First-principles data

With GGA-PBEsol, we obtain for Y2SSe2 (Immm) a static dielectric constant ε0 of 17.0.